When Si3N4 (P63/m) (β-Si3N4 structure, (10-10)[-12-10] shear, other stress components relaxed) is calculated with RPBE (remark: not checked against measurements; the crystal gives way abruptly), the engineering shear strain at peak shear stress is 25.8 %.
When Al2O3 (R-3c) (corundum lattice, sheared along [0-111] on the (01-12) plane, remaining stresses kept at zero) is calculated with PBEsol (remark: not checked against measurements), the engineering shear strain at peak shear stress is 18.8 %.
We ran r2SCAN on TiN (Fm-3m) (sheared along [110] on (001), cell otherwise free to relax) (remark: not checked against measurements) and found that its engineering shear strain at peak shear stress is 28 %.
When InP (F-43m) (sheared along [11-2] on (111), cell otherwise free to relax) is calculated with PBEsol (remark: not checked against measurements), the engineering shear strain at peak shear stress is 31.5 %.
When TaN (Fm-3m) (in shear on (111) along [11-2], other stresses relaxed) is calculated with r2SCAN (remark: not checked against measurements; in r2SCAN the structure is unstable, or nearly so, even before it's strained; earlier instabilities weren't tested), the engineering shear strain at peak shear stress is 8.8 %.
We ran r2SCAN on SiC (P63mc) (4H polytype, pure shear stress on the (0001) plane in the [2-1-10] direction) (remark: not checked against measurements) and found that its engineering shear strain at peak shear stress is 31.5 %.
When Ge (Fd-3m) (in shear on (111) along [11-2], other stresses relaxed) is calculated with PBEsol (remark: not checked against measurements), the engineering shear strain at peak shear stress is 24.5 %.
We ran r2SCAN on LiNbO3 (R3c) (LiNbO3 prototype, fully relaxed shear in the (01-12)[01-1-1] slip system) (remark: not checked against measurements; the functionals may not fail in the same way) and found that its engineering shear strain at peak shear stress is 15.8 %.
We ran r2SCAN on BN (F-43m) (in shear on (111) along [1-10], other stresses relaxed) (remark: not checked against measurements) and found that its engineering shear strain at peak shear stress is 28.9 %.
When Si (Fd-3m) (sheared along [1-10] on (110), cell otherwise free to relax) is calculated with PBEsol (remark: not checked against measurements), the engineering shear strain at peak shear stress is 31.5 %.
We ran PBEsol on Mo (Im-3m) (sheared along [-1-11] on (112), cell otherwise free to relax) (remark: not checked against measurements) and found that its engineering shear strain at peak shear stress is 17.5 %.
We ran PBEsol on La2O3 (P-3m1) (A-type structure, in shear on (0001) along [-12-10], other stresses relaxed) (remark: not checked against measurements; another distortion may set in much earlier; the functionals may not fail in the same way; the indices depend on the axes' setting, which may be turned 180° about c from the usual one) and found that its engineering shear strain at peak shear stress is 17.5 %.
We ran PBEsol on C (Fd-3m) (sheared along [001] on (110), cell otherwise free to relax) (remark: not checked against measurements) and found that its engineering shear strain at peak shear stress is 21 %.
We ran r2SCAN on CoSi2 (Fm-3m) (fluorite structure, (111)[-1-12] shear, other stress components relaxed) (remark: not checked against measurements; in r2SCAN an instability sets in before the peak; the crystal gives way abruptly) and found that its engineering shear strain at peak shear stress is 42 %.
When Nb (Im-3m) (sheared along [100] on (001), cell otherwise free to relax) is calculated with r2SCAN (remark: not checked against measurements; the structure may change to another form before the highest stress; the crystal gives way abruptly), the engineering shear strain at peak shear stress is 29.8 %.
We ran PBEsol on Pt (Fm-3m) (sheared along [-1-12] on (111), cell otherwise free to relax) (remark: not checked against measurements; sensitive to the electronic smearing; in r2SCAN an instability sets in before the peak) and found that its engineering shear strain at peak shear stress is 17.5 %.
When GaN (P63mc) (wurtzite structure, in shear on (11-22) along [11-2-3], other stresses relaxed) is calculated with PBEsol (remark: not checked against measurements), the engineering shear strain at peak shear stress is 23.2 %.
When ZrB2 (P6/mmm) (AlB2 prototype, fully relaxed shear in the (10-11)[-12-10] slip system) is calculated with PBEsol (remark: not checked against measurements), the engineering shear strain at peak shear stress is 26.5 %.
When AlN (P63mc) (wurtzite-type, sheared along [0001] on (11-20) with the remaining stresses relaxed to zero) is calculated with r2SCAN (remark: not checked against measurements; in r2SCAN an instability sets in before the peak), the engineering shear strain at peak shear stress is 28 %.
We ran r2SCAN on MgO (Fm-3m) (sheared along [110] on (001), cell otherwise free to relax) (remark: not checked against measurements) and found that its engineering shear strain at peak shear stress is 24.5 %.